Calculated properties

Calculations on SiBrI3* → SiBrI2* + I* on the Si-terminated C54-TiSi2(111) surface with rev-vdW-DF2 (remark: not checked against measurements) yield an energy of reaction with all species adsorbed separately of -1.26 eV.

With HISS, we obtain for a vacancy of Hf in monoclinic HfO2 in P21/c (net spin 0 μB at charge -2 and 1 μB at charge -3, in a metastable form at charge -2) (remark: one charge is never the lowest (negative U)) an offset ΔQ of the potential energy curve minima for charge states -2 and -3 of 6.57 amu^½ Å and a ΔR_max between charge states -2 and -3 of 1.01 angstrom.

With RPBE//rev-vdW-DF2, we obtain for the surface reaction Mo(NH3)Cl(ads) → MoCl(ads) + NH3(ads) on Mo/N-terminated β-Mo2N(001) an E_TS − E_IS, with the adsorbed reactant as initial state of 0.97 eV.

With PBE0-D3(BJ), we obtain for gaseous Hf(OMe)4(py) (py: pyridine) a shortest Hf–O bond distance between the central atom and a ligand of 1.924 angstrom, a longest Hf–O coordination distance at the Hf center of 1.966 angstrom, a r(Hf-N) between the central atom and the ligand of 2.445 angstrom, a q(Hf) of the central atom, IAO of 1.56 e and a q(Hf) of the central atom from Bader analysis of 2.69 e.